Calculated properties

We ran vdW-DF2 on Sr2LuFeO6 (Fm-3m) (remark: not the ground state; without LO-TO splitting) and found that its highest optical phonon frequency at Γ is 721 1/cm.

When tetragonal CaMgS₂ (calcium magnesium sulfide) (P4/mmm) (+2.4% biaxial strain in the (001) plane) is calculated with DFT (LDA), the volume per atom is 20.3 Å³/atom.